SrCu2O3 (space group Cmmm), -1.2% biaxial strain in the (010) plane; r²SCAN; density of states N(E) averaged over approximately E_F ± 0.2 eV: 0.307 states/eV per atom; strain energy E_s: 2.457 meV/atom; mean in-plane stress σ_∥ (positive = tensile): -2.170 GPa
fluorite-type silica (space group Fm-3m); SevenNet-0 (machine-learned potential); energy per atom referenced to the Pna21 structure: 1224 meV/atom
TiSi3O8 (space group P3m1); GGA-PBE; D_calc: 1.893 g/cm³; ⟨d_NN⟩: 1.636 angstrom; a-axis lattice constant: 5.404 angstrom; c: 9.019 angstrom; mean bond length between the Ti site and its 4 nearest neighbours: 1.791 angstrom
MnSe (space group P63/mmc); LDA (VWN); net magnetic moment μ: 0.0 Bohr magnetons per atom
AgScSTe (space group P1); PET-OMat-S (machine-learned potential); bulk modulus K: 39 GPa
CdHgS2 (space group P-4m2), -1.5% biaxial strain in the (001) plane; MACE-MPA-0 (machine-learned potential) (remark: without LO-TO splitting); highest phonon wavenumber at q = 0 (without LO–TO splitting): 262 cm^-1
K2TaNbO6 (space group R3m); revPBE (remark: doubtful); reciprocal of the direction-averaged inverse hole effective mass: 1.444 mₑ
SrCaRu2O6 (space group I-42m), +3% uniaxial strain along [110], other dimensions held; GGA-PBEsol; net magnetic moment μ: 0.3 Bohr magnetons per atom
Bi2Te2Se (space group R-3m), -1.5% biaxial strain in the (0001) plane; GFN1-xTB (tight binding); atomic volume: 28 Å³ per atom
Cd3S2Se (space group P3m1); MACE-MPA-0 (machine-learned potential); formation energy: -0.6 eV/atom
MnBiSbTe4, ultrathin sheet, +3.6% biaxial strain in its plane; GGA-PBE; net magnetic moment μ: 0.7 Bohr magnetons per atom
Ge2SSe3 (space group C2), +0.8% uniaxial strain along [001]; r²SCAN; lowest Γ-point phonon frequency excluding acoustic modes (imaginary reported as negative): 58.21 cm^-1; mean clamped-ion dielectric constant: 6.170; mean long-wavelength refractive index: 2.484